Simulation summary

Crystal & Space group & Functional & Result \\
\hline
W3Cr5 & Amm2 & r²SCAN & Fermi-level density of states g(E_F) in the presence of SOC 0.20 per eV per atom; cohesive energy per atom with spin-orbit coupling (SOC) 4.86 eV/atom \\
Dy2(SO3)2(SO4)·2H2O & C2/c & r²SCAN & 46 component of the elastic stiffness tensor in Voigt notation -7.0 GPa \\
Hf3MoZn2 & Cmmm & r²SCAN & interband contribution to ε_2 at 0.5 eV 59; interband contribution to ε_2 at 0.75 eV 43; interband contribution to ε_2 at 1 eV 30; interband contribution to ε_2 at 1.25 eV 23; interband contribution to ε_2 at 1.5 eV 20; interband contribution to ε_2 at 2 eV 19 \\
K5Na(S2O6)2Cl2 & P4/mnc & r²SCAN & V_zz(Na) 0.173 ×10²¹ V/m²; EFG asymmetry parameter η at the Na site 0.00; magnitude of the Na quadrupole coupling constant 0.436 MHz; highest-frequency Na NQR line 0.218 MHz; V_zz(S) -0.37 ×10²¹ V/m²; EFG asymmetry parameter η at the S site 0.11 \\
Cu2HfIn & P63/mmc & r²SCAN & wavelength of the reflectance dip 420 nm; dip reflectance 44 % \\
Na2Mn3Cl8 & R-3m & r2SCAN+U & energy separation to the next valence band of the same spin 0.00 eV \\
Na3AlV2O8 & P-3m1 & r2SCAN+SOC & bandgap (r2SCAN, SOC included) 3.65 eV \\
LaCe3Se4 & Cmmm & HSE06 & computed electronic band gap 0.00 eV \\